[HSE06 with spin-orbit coupling] orthorhombic Li2HgSnTe4 [Pmn21]: HSE06 spin splitting at the conduction band minimum = 18 meV, HSE06 linear spin-splitting constant α_CBM = 0.76 eV Å, HSE06 Rashba fraction of the CBM spin texture = 96 %, fraction of the CBM spin texture along a single axis (HSE06) = 71 %, overall single-axis fraction of the CBM spin texture (HSE06) = 71 %, valley splitting energy at the top of the valence band with the HSE06 hybrid functional = 0.000 meV